Computed values

Crystal	System	Method	Remark	Result
gaseous MeN=CH2	name: N-methylmethanimine	G0W0@ωB97X-D3(BJ)//ωB97X-D3(BJ)	not checked against measurements	EB of occupied level 8 (numbered from the HOMO, degenerate levels grouped) 23.3 eV; EB of occupied level 9 (numbered from the HOMO, degenerate levels grouped) 28.8 eV
gaseous AlMe2(SiCl3)	name: dimethyl(trichlorosilyl)aluminium	G0W0@ωB97X-D3(BJ)//ωB97X-D3(BJ)	not checked against measurements	EB of occupied level 8 (numbered from the HOMO, degenerate levels grouped) 14.2 eV; EB of occupied level 9 (numbered from the HOMO, degenerate levels grouped) 14.3 eV; EB of occupied level 10 (numbered from the HOMO, degenerate levels grouped) 14.4 eV; EB of occupied level 11 (numbered from the HOMO, degenerate levels grouped) 17.4 eV; EB of occupied level 12 (numbered from the HOMO, degenerate levels grouped) 22.3 eV; EB of occupied level 13 (numbered from the HOMO, degenerate levels grouped) 25.0 eV
gaseous SnMe3Br	name: bromotrimethyltin	G0W0@ωB97X-D3(BJ)//ωB97X-D3(BJ)	not checked against measurements	EB of occupied level 8 (numbered from the HOMO, degenerate levels grouped) 22.6 eV; EB of occupied level 9 (numbered from the HOMO, degenerate levels grouped) 23.2 eV
gaseous In(NH2)3	name: triamidoindium	G0W0@ωB97X-D3(BJ)//ωB97X-D3(BJ)	not checked against measurements	EB of occupied level 8 (numbered from the HOMO, degenerate levels grouped) 26.1 eV